bare NiSi(010), in the setting Pnma, whose b is the shortest axis, surface Ni atom (bonded to 4 Si, and to Cl of the adsorbate; 0.2 Å above the adsorbate-free surface's top heavy atom) beside reacted SiMe2Cl2 (split into C2H6ClSi (on Ni and Si) and Cl (on Si)), coverage 0.89 per nm² / RPBE ΔSCF on r2SCAN+rVV10 geometries (remark: its lab check passed, but had no case like this; the thin slab distorts; the surface is metastable, as it has a lower form; its calibration, in a metal, may not carry over; other products may be lower) / Ni 2p3/2 BE (vs. EF, one-point calibration to experiment): 852.79 eV
gaseous C6H5Br, name: bromobenzene / ωB97X-D3(BJ) / r(C–Br): 1.891 Å / C–C bond distance: 1.387 Å / r(C–H): 1.083 Å
Ge3≡Ge• dangling bond near the GeO2/Ge(111) interface, 1.0 Å into the Ge from interface 1 / TASK (remark: one site in one model; the same calculation in HSE06 failed its lab check on Si and SiC) / defect effective U parameter centered on charge state 0: 0.53 eV
ZrO2:Al (Pca2₁, 6.25% cation-site substitution, 1.56% of O sites vacant for charge balance), clamped to the polar phase's (001) plane at +3% biaxial strain, in its own lowest orientation, one quasi-random Zr30Al2O63 cell / DFT (LDA) (remark: not checked against measurements) / E_rel (reference: monoclinic film): 74.1 meV per formula unit
pristine monoclinic HfO2(001), O atom (in C2H3O; bonded to C, and to Hf of the surface) of reacted acetic acid (split into C2H3O (on Hf and O) and OH (on Hf)), coverage 0.95 per nm² / PBEsol ΔSCF on r2SCAN+rVV10 geometries (remark: not checked against measurements; the surface is metastable, as it has a lower form; other products may be lower) / chemical shift ΔEb of the oxygen 1s binding energy relative to oxygen bonded to carbon in AcOH vapour: -0.11 eV
ZrO2:Sr (Pca2₁, 3.12% cation-site substitution, 1.56% of O sites vacant for charge balance), (001) film at -3% biaxial strain, one quasi-random Zr31SrO63 cell, uniform polarization reversal through the tetragonal structure / DFT-PBEsol (remark: the same calculation in r2SCAN+rVV10 missed its lab check; real films switch at far lower fields) / intrinsic coercive field for forward switching, from the steepest slope of the energy path: 8.3 MV/cm / intrinsic Ec from the steepest slope of the path (backward): 7.1 MV/cm
amorphous indium gallium oxide with an atomic In:Ga ratio of 3:1, O atom (bonded to 4 In; 3.06 Å from the defect) at interstitial H (charge -1; as H on metal; nearest metals In at 1.9 Å, In at 2.0 Å, Ga at 3.0 Å, In at 3.1 Å and In at 3.4 Å) / HSE06 on r2SCAN geometries (remark: such values missed their lab check; a learned potential made the glass; usually not the lowest form at this charge; includes a lasting rearrangement of the glass) / ¹⁷O quadrupolar coupling constant C_Q: -2.49 MHz
ZrO2:Ba (Pca2₁, 9.38% cation-site substitution, 4.69% of O sites vacant for charge balance), stress-free, one quasi-random Zr29Ba3O61 cell / r2SCAN+rVV10 (remark: not checked against measurements; the polar phase is strongly distorted) / direction-averaged optical permittivity: 4.91